Simulation summary

Formula; Symmetry; Theory; Result
Li3NaRbBr5; P2_1, monoclinic; DFT (PBE); "density 2.78 g/cm³; energy above competing phases 26 meV/atom; cohesive energy 2.95 eV/atom"
LiLaO2; P21/c; DFT (PBE); volume 13.3 Å³ per atom
PbHgSr; P6_3mc, hexagonal; DFT (PBE); net magnetic moment 0.00 μB per atom
PtPbF6; R-3m, rhombohedral; HSE06 hybrid DFT; computed least direct gap 4.34 eV
Au2GdBaGe2; P-3m1, trigonal; r2SCAN meta-GGA; bulk modulus 70 GPa
sodium borohydride (NaBH4); P6_3mc, hexagonal; DFT (PBE); net magnetic moment 0.00 μB per atom
Cs5Bi3B2S10; P2/m; r2SCAN+rVV10; net magnetic moment 0.00 μB per atom
LiCu3ZrSe4; P-43m; r2SCAN meta-GGA; volume 21.8 Å³ per atom